| formula | space group | case | theory | E_f [eV] |
|---|---|---|---|---|
| Ti2Si3C5 | No. 160 | neutral carbon vacancy (site 4 of 5), 40-atom host supercell, chemical potentials taken from the elemental phases | PBEsol | 1.4 |
| Pd4GeSi | No. 174 | neutral germanium-on-silicon antisite defect (site 2 of 2), 36-atom host supercell, chemical potentials taken from the elemental phases | PET-OMAD-S (machine-learned potential) | 0.7 |